compound & symmetry & case & theory & computed band gap [eV] & expt. \\
\hline
Au2 La1 Si2 & Fmmm & - & r²SCAN & 0.0 & - \\
Ga2AlP2As & Cm & - & DD-PBE0 & 2.0 & - \\
La1 O2 Y1 & R$\bar{3}$m & - & GGA-PBEsol & 0.0 & - \\
Ga3 Mg2 Si1 Y6 & I4mm & -2.4% biaxial strain in (001), no Poisson relaxation & SCAN & 0.0 & - \\
CsCuS & P63/mmc & - & r2SCANh & 1.2 & - \\
Hf2 Ir1 Ni3 & R$\bar{3}$m & - & AM05 & 0.0 & - \\
S1 Se7 Zr4 & P3m1 & - & r²SCAN & 0.7 & - \\
2H-WSe$_{2}$ & - & - & rev-vdW-DF2 & 0.9 & band gap = 1.2 eV (n-type) \\